Computed values

Formula, Symmetry, System, Method, Remark, "Orbital contribution to the transverse MR ratio (3-axis avg., B·λ = 100 T·nm) [%]", "Orbital contribution to the transverse MR ratio (3-axis avg., B·λ = 1000 T·nm) [%]", "Orbital contribution to the longitudinal magnetoresistance at Bλ = 100 T nm, averaged over x, y and z [%]", "Orbital contribution to the longitudinal magnetoresistance at Bλ = 1000 T nm, averaged over x, y and z [%]"
V2Nb4Si5, "Ibam, No. 72", "structure optimized with r2SCAN, axes chosen so that b > a > c", LAK + Boltzmann transport with a constant mean free path, not checked against measurements, 5.5, 100, 2.6, 30
ZrCuGeAs, P4/nmm, r2SCAN structure, r²SCAN with spin–orbit coupling + Boltzmann transport with a constant mean free path, not checked against measurements, 4.4, 130, 2.4, 68
Al2Pd5Y, "I4/mmm, No. 139", cell and coordinates from the r²SCAN meta-GGA, HSE06 + Boltzmann transport with a constant mean free path, not checked against measurements, 0.81, 30, 0.30, 10
BaCu2As2, I4/mmm, r2SCAN structure, r²SCAN with spin–orbit coupling + Boltzmann transport with a constant mean free path, not checked against measurements, 1.3, 36, 0.45, 9.5
Al3Ru4B2, "P4/mmm, No. 123", cell and coordinates from the r²SCAN meta-GGA, r²SCAN with spin–orbit coupling + Boltzmann transport with a constant mean free path, not checked against measurements, 2.5, 69, 0.37, 6.0
alpha-CaGe2, -, cell and coordinates from the r²SCAN meta-GGA, r²SCAN + Boltzmann transport with a constant mean free path, not checked against measurements, 2.3, 120, 0.69, 16
RhHfSi, "Pnma, No. 62", "r²SCAN geometry, b < a < c setting", r²SCAN with spin–orbit coupling + Boltzmann transport with a constant mean free path, not checked against measurements, 1.4, 39, 0.43, 12
Cu4MgY, "F-43m, No. 216", cell and coordinates from the r²SCAN meta-GGA, r²SCAN + Boltzmann transport with a constant mean free path, not checked against measurements, 0.93, 29, 0.39, 9.1
ScGe, "Cmcm, No. 63", "structure optimized with r2SCAN, axes chosen so that b > a > c", HSE06 + Boltzmann transport with a constant mean free path, not checked against measurements, 0.58, 26, 0.33, 14
KHg2-type Al2Sr, -, "after r2SCAN structural relaxation, unit cell with a < c < b", r²SCAN with spin–orbit coupling + Boltzmann transport with a constant mean free path, not checked against measurements, 2.5, 110, 0.58, 12
AgMgLa, "P-62m, No. 189", cell and coordinates from the r²SCAN meta-GGA, HSE06 + Boltzmann transport with a constant mean free path, not checked against measurements, 2.1, 61, 1.3, 23
ZrSb2, Pnnm, "r2SCAN structure, axes c < a < b", LAK + Boltzmann transport with a constant mean free path, not checked against measurements, 3.0, 87, 0.94, 15
GaY3C, "Pm-3m, No. 221", cell and coordinates from the r²SCAN meta-GGA, LAK + Boltzmann transport with a constant mean free path, "not checked against measurements; its Fermi surface is small, so slight doping could change this greatly", 7.4, 230, 1.6, 12
Ca3Au4, R-3, r2SCAN structure, LAK + Boltzmann transport with a constant mean free path, not checked against measurements, 3.9, 85, 2.2, 36
InTe, "Fm-3m, No. 225", cell and coordinates from the r²SCAN meta-GGA, HSE06 + Boltzmann transport with a constant mean free path, "not checked against measurements; without dispersion, so weakly bound layers or chains may lie too far apart", 0.091, 4.2, 0.026, 1.7
AlSrSi, "P-6m2, No. 187", cell and coordinates from the r²SCAN meta-GGA, r²SCAN + Boltzmann transport with a constant mean free path, not checked against measurements, 0.48, 24, 0.24, 12
MgNi2Sn, Fm-3m, r2SCAN structure, PBEsol + Boltzmann transport with a constant mean free path, not checked against measurements, 0.78, 19, 0.16, 6.3
TlAuSb, "Pna2_1, No. 33", "structure optimized with r2SCAN, axes chosen so that b > a > c", PBEsol + Boltzmann transport with a constant mean free path, "not checked against measurements; without dispersion, so weakly bound layers or chains may lie too far apart", 4.4, 120, 1.4, 13
SnNi2Sc2, "P4/mbm, No. 127", cell and coordinates from the r²SCAN meta-GGA, r²SCAN + Boltzmann transport with a constant mean free path, not checked against measurements, 1.0, 30, 0.37, 6.5
TaPd2, Immm, "r2SCAN structure, axes a < b < c", PBEsol + Boltzmann transport with a constant mean free path, not checked against measurements, 0.45, 17, 0.42, 15
ZrNi4Zn, F-43m, r2SCAN structure, PBEsol + Boltzmann transport with a constant mean free path, not checked against measurements, 2.1, 75, 1.1, 23
AlNi4Zr5, "P4/m, No. 83", cell and coordinates from the r²SCAN meta-GGA, r²SCAN with spin–orbit coupling + Boltzmann transport with a constant mean free path, not checked against measurements, 1.2, 39, 0.61, 15
NiTaB, "Cmcm, No. 63", "structure optimized with r2SCAN, axes chosen so that b > a > c", HSE06 + Boltzmann transport with a constant mean free path, not checked against measurements, 1.6, 53, 0.67, 15
Ga5Rh3, "P-1, No. 2", "structure optimized with r2SCAN, axes chosen so that c > b > a", PBEsol + Boltzmann transport with a constant mean free path, not checked against measurements, 2.3, 72, 0.87, 18